DFT results

HfYP2 in R-3m, rhombohedral by DFT-HSE06 -> calculated band gap 0.0 eV
Nb2O3(0001) surface in R-3, rhombohedral, 9.6 Å film by DFT-HSE06 -> calculated band gap 0.9 eV
Ni2CoWSi5(11-20) surface in P3m1, trigonal, 5.6 Å film by MACE-MPA-0 (machine-learned potential) -> surface energy 1.4 J/m2
In2RhIr in P4/mmm, tetragonal, neutral rhodium vacancy (V_Rh), 32-atom cell by DFT-HSE06 -> density of states within about 0.4 eV of the Fermi level 0.298 states/eV per atom
SrAuP in Cmc21, (100) surface, 12.0 Å film by DFT-r2SCAN -> ionization energy 4.2 eV
Sn3Co2La9 in P-3m1, trigonal, neutral cobalt vacancy (V_Co), 28-atom cell, from the pure elements by DFT-HSE06 (remark: doubtful: it includes the strain energy of another functional's geometry) -> formation energy -0.2 eV
CuNi3Y2(10-10) surface in P6_3/mmc, hexagonal, 13.2 Å film by r2SCAN+rVV10 -> work function 3.2 eV
CuMn4Ti5(1 0 1) surface in P4/mmm, tetragonal, 11.6 Å film by DFT-PBEsol -> surface energy 2.6 J/m2